In₄Al₂P₃Sb₃ [P3m1], +1.5% axial strain in the [0001] direction by r²SCAN -> energy relative to the unstrained cell 2.115 meV/atom, uniaxial stress, positive in tension 1.526 GPa
CuIn2SnO6 [P-6m2], -1% biaxial strain in the (0001) plane by CHGNet 0.3.0 (machine-learned potential) -> energy relative to the unstrained cell 1.916 meV/atom, mean in-plane stress, positive in tension -2.341 GPa
Hf₂ZrTiS₂Se₆ [Cm], biaxially strained by +0.75% in the (100) plane by r²SCAN+D3(BJ) -> energy relative to the unstrained cell 1.116 meV/atom, mean in-plane stress, positive in tension 1.118 GPa
CdI₂, free-standing 2D crystal, biaxially strained in plane by -1% by PBE -> energy relative to the unstrained cell 1.264 meV/atom, mean in-plane stress, positive in tension -0.343 N/m
Sn₂SeTe [R3̄m], +4.5% axial strain in the [11̄00] direction by PBE -> energy relative to the unstrained cell 9.593 meV/atom, uniaxial stress, positive in tension 2.281 GPa
MoAg [Cmmm], biaxially strained by +1% in the (100) plane by MACE-MPA-0 (machine-learned potential) -> energy relative to the unstrained cell 0.510 meV/atom, mean in-plane stress, positive in tension 0.480 GPa
PbB2GeO6 [R-3], +1.5% biaxial strain in the (0001) plane by SevenNet-0 (machine-learned potential) -> energy relative to the unstrained cell 3.549 meV/atom, mean in-plane stress, positive in tension 3.378 GPa
BaSrTi₂O₆ [Amm2], +3% [010] uniaxial strain, lateral dimensions fixed by PBE -> energy relative to the unstrained cell 8.366 meV/atom, uniaxial stress, positive in tension 6.897 GPa
w-BN [P63mc], +1% uniaxial strain along [0001] by vdW-DF-cx -> energy relative to the unstrained cell 1.919 meV/atom, uniaxial stress, positive in tension 10.02 GPa
Si₆C₄SnGe [P1], biaxially strained by +1% in the (001) plane by PET-OMat-S (machine-learned potential) -> energy relative to the unstrained cell 2.193 meV/atom, mean in-plane stress, positive in tension 2.558 GPa
KLaSi₄ [Pmmm], biaxially strained by +2% in the (100) plane by MACE-MPA-0 (machine-learned potential) -> energy relative to the unstrained cell 3.708 meV/atom, mean in-plane stress, positive in tension 1.274 GPa
TiGeC₂ [P6₃mc], biaxially strained by +1.6% in the (0001) plane by PBEsol -> energy relative to the unstrained cell 6.692 meV/atom, mean in-plane stress, positive in tension 5.686 GPa
Sc₂Ge₂Te₅ [P3̄m1], +1% axial strain in the [11̄00] direction by rev-vdW-DF2 -> energy relative to the unstrained cell 0.550 meV/atom, uniaxial stress, positive in tension 0.649 GPa
Ba2TiSnO6 [P4/mmm], +3% biaxial strain in the (110) plane, other dimensions held by rigid-ion Morse (force field) -> energy relative to the unstrained cell 24.23 meV/atom, mean in-plane stress, positive in tension 8.872 GPa
GeBiSbS4, sheet, +2% uniaxial strain in its plane, at right angles to a shortest lattice vector by vdW-DF -> energy relative to the unstrained cell 1.773 meV/atom, uniaxial stress, positive in tension 1.419 N/m
GaAlN2 [R3m], +1% biaxial strain in the (11-20) plane by PET-MAD-S 1.6 (machine-learned potential) -> energy relative to the unstrained cell 3.011 meV/atom, mean in-plane stress, positive in tension 4.366 GPa